Simulation summary

Task: estimate the DFT-r2SCAN result for Mg2Zn2In3 (Cmmm).
Answer: unscreened Drude plasma energy 7.61 eV, smallest principal Drude plasma energy ħω_p 6.84 eV, lowest plasmon excitation energy 11.42 eV, localised surface plasmon Q factor (−ε1/ε2) for 633 nm light 1.3, solar-weighted absorptance of an optically thick sample 16 % and T_vis of a 10 nm film 13 %

Q: What does DFT-r2SCAN give for Al6IrGe2 (P-62m)?
A: The unscreened Drude plasma energy is 5.11 eV, the smallest principal Drude plasma energy ħω_p is 4.08 eV, the lowest plasmon excitation energy is 17.90 eV, the solar-weighted absorptance of an optically thick sample is 40 %, the T_vis of a 10 nm film is 10 % and the width of the photon-energy range with hyperbolic dispersion is 0.00 eV.